Simulation summary

PET-OMat-S (machine-learned potential) gives a neutral B interstitial in BN [P-6m2] (under -3% of biaxial strain in the (0001) plane, 36-atom cell, B-rich) (remark: doubtful: it includes the strain energy of another functional's geometry) an E_f of 5.97 eV. SCAN predicts that a neutral Nb monovacancy (V_{Nb}) in Cu₃NbS₂Se₂ [Cmm2] (supercell size: 32 atoms, reference: pure elements) (remark: doubtful: it includes the strain energy of another functional's geometry) has an E_f of 5.64 eV. PET-OMAD-S (machine-learned potential) predicts that a neutral Al interstitial in ScAlPAs [Pmn21] (32-atom cell, from the pure elements) has an E_f of -0.23 eV. rev-vdW-DF2 gives the neutral H interstitial (Hᵢ) in N₃Sc₂Y [P3̄m1] (supercell size: 36 atoms, reference: pure elements) (remark: doubtful: it includes the strain energy of another functional's geometry) an E_f of 0.76 eV. LDA predicts that a neutral Al interstitial (Alᵢ) in wurtzite AlAs [P6₃mc] (As-rich case, periodic cell with 48 atoms) has an E_f of 3.73 eV. MACE-MPA-0 (machine-learned potential) gives the neutral H interstitial (Hᵢ) in Ru₂TaTi [Fm3̄m] (supercell size: 32 atoms, reference: pure elements) an E_f of 0.40 eV. PET-OMAD-S (machine-learned potential) gives a neutral Ge monovacancy (V_{Ge}) (next to 4 Si) in Ge₄Si₃Sn [Pmm2] (supercell size: 32 atoms, reference: pure elements) an E_f of 3.07 eV. rev-vdW-DF2 predicts that the neutral O interstitial (Oᵢ) in MoTe₄V [P6̄m2] (supercell size: 24 atoms, reference: pure elements) has an E_f of -1.72 eV. r2SCAN gives a neutral Cl monovacancy (V_{Cl}) in Ba₂ClCuO₂ [R3̄m] (supercell size: 24 atoms, reference: pure elements) (remark: doubtful: it includes the strain energy of another functional's geometry) an E_f of 4.87 eV. PBEsol gives neutral antisite Sc on the Al sublattice (Sc_{Al}) in AlN₄Sc₃ [Pmmm] (32-atom supercell under +0.75% (100) biaxial strain ({110} of the parent cubic lattice), pure-element chemical potentials) an E_f of -1.99 eV. r2SCAN predicts that neutral antisite Na on the Al sublattice (Na_{Al}) in AlNaSi [P4/nmm] (supercell size: 24 atoms, reference: pure elements) has an E_f of 1.62 eV. PBEsol predicts that neutral antisite Hf on the Sn sublattice (Hf_{Sn}) in CHf₂Sn MAX phase [P6₃/mmc] (supercell size: 32 atoms, reference: pure elements) has an E_f of 1.83 eV. PBE+D3(BJ) gives neutral antisite W on the Ta sublattice (W_{Ta}) in S₃SeTaW [P3m1] (supercell size: 24 atoms, reference: pure elements) an E_f of 0.65 eV. r2SCAN predicts that a neutral O interstitial (Oᵢ) in GeO₈Si₃ [Cmmm] (supercell size: 24 atoms, reference: pure elements) has an E_f of 4.80 eV. PET-OMat-S (machine-learned potential) gives neutral antisite Se on the As sublattice (Se_{As}) (3-fold site) in As₂Se₃ [C2/m] (Se-rich case, periodic cell with 30 atoms) (remark: doubtful: it includes the strain energy of another functional's geometry) an E_f of 0.86 eV. PET-OMat-S (machine-learned potential) predicts that a neutral Bi interstitial (Biᵢ) in Bi₂O₂Se [I4/mmm] (supercell size: 25 atoms, reference: pure elements) has an E_f of 5.28 eV. PBE gives a neutral Sn-on-Se antisite (next to 2 Sn and 1 Zr) in a sheet of Sn2ZrPtS4Se4 (36-atom cell, from the pure elements) (remark: doubtful: it includes the strain energy of another functional's geometry) an E_f of 1.61 eV. PBE predicts that a neutral Li monovacancy (V_{Li}) in Ag₂LiNaO₂ [C2/c] (supercell size: 24 atoms, reference: pure elements) has an E_f of 3.55 eV. MACE-MPA-0 (machine-learned potential) predicts that a neutral O monovacancy (V_{O}) (4-fold site) in CdCu₂O₄Sn [P312] (supercell size: 24 atoms, reference: pure elements) has an E_f of 3.49 eV. r2SCAN gives a neutral Na vacancy (site 3 of 4) in Na6AuCuO4 [Cmmm] (48-atom cell, from the pure elements) (remark: doubtful: it includes the strain energy of another functional's geometry) an E_f of 2.73 eV. PBEsol+D3 gives the neutral Li interstitial (Liᵢ) in HNaO [Pbcm] (supercell size: 24 atoms, reference: pure elements) an E_f of 1.41 eV. PBEsol predicts that neutral antisite Hf on the Zr sublattice (Hf_{Zr}) in a sheet of HfSe₄Zr (supercell size: 24 atoms, reference: pure elements) has an E_f of -0.02 eV. LDA predicts that a neutral In interstitial in InGaAl2Se6 [R3] (30-atom cell, from the pure elements) (remark: doubtful) has an E_f of 1.34 eV. r2SCAN gives a neutral B monovacancy (V_{B}) in BNaPt₃ [P6/mmm] (supercell size: 30 atoms, reference: pure elements) an E_f of 1.85 eV.